Computed values

compound; system; theory; remark; result
freestanding Hf0.5Zr0.5O2 membrane with (001) faces and 8 cation layers, derived from the polar oIII polymorph (Pca2_1); polar c axis, alternating Hf and Zr planes, 2 H2O adsorbed on each surface per 26 Å² cell, surfaces labeled by the as-cut polarization; LDA on r2SCAN+rVV10 geometries; "not checked against measurements; the film left that phase as it relaxed, and what it became depends on the search"; "slab energy in excess of the bulk crystal and free H2O at 0 K, divided by the total area of both surfaces -0.629 J/m2; relative energy ΔE taking the bulk m-phase (P21/c) and isolated H2O at 0 K as zero -85.8 meV per cation"
freestanding HfO2 membrane with (001) faces and 4 cation layers, derived from the polar oIII polymorph (Pca2_1); without surface passivation, polar axis along [001], surfaces designated by the film's polarization as cut; LDA on r2SCAN+rVV10 geometries; "not checked against measurements; the film left that phase as it relaxed, and what it became depends on the search"; "slab energy in excess of the bulk crystal divided by the total area of both surfaces 2.015 J/m2; energy above the bulk monoclinic (P21/c) polymorph 872.5 meV per cation; vacuum-level shift on going from the negatively to the positively polarised face 0.00 eV"